Formula, Theory, Remark, Log10 of the desorption rate constant in s⁻¹ (200 °C), Log10 of the desorption rate constant in s⁻¹ (300 °C), Log10 of the desorption rate constant in s⁻¹ (400 °C)
AlH3 on Al/Ru-terminated RuAl(110), detailed balance with unit sticking on optB88-vdW//rev-vdW-DF2, the same calculation in rev-vdW-DF2 missed its lab check on binding energies, -22.8, -16.1, -11.4
CO on Al-terminated Ni2Al3(10-11), detailed balance with unit sticking on rev-vdW-DF2, this method missed its lab check on binding energies, 2.3, 4.8, 6.6
SiI3CH3 on Si/Ti-terminated Ti5Si3(0001), detailed balance with unit sticking on optB88-vdW//rev-vdW-DF2, "the same calculation in rev-vdW-DF2 missed its lab check on binding energies; the program warned about an electronic state; some starts fell apart, so it may be short-lived", -1.5, 1.7, 3.9
adsorbed Al(CH3)Cl2 on θ-CuAl2(101) with mixed Al/Cu termination, detailed balance with unit sticking on optB88-vdW//rev-vdW-DF2, the same calculation in rev-vdW-DF2 missed its lab check on binding energies, 2.3, 4.8, 6.5